Simulation summary

Compound; Space group; System; Theory; Remark; Result
a-InGaO (In:Ga = 1:5); -; "Ga atom (bonded to 4 O; 3.96 Å from the defect) at an O vacancy (charge 0; the missing O was bonded to 3 Ga; nearest metals Ga at 1.5 Å, Ga at 2.0 Å, Ga at 2.1 Å, In at 3.5 Å and Ga at 3.7 Å)"; HSE06 on r²SCAN geometries; "such values missed their lab check; a learned potential made the glass"; C_Q(⁷¹Ga) 16.1 MHz
bixbyite In2O3; Ia-3; Ti on In's site next to a vacancy of In, on the In site with 6 O neighbours at a mean 2.18 Å and the In site with 6 O neighbours at a mean 2.19 Å, net spin 2 μB at charge +2 and 1 μB at charge +1; r²SCAN; "the same atoms are lower as another defect; one charge would lose its carrier to a band; such energies were too low in their lab check"; E_em for electron capture at q = +2 (vertical, if radiative) 1.07 eV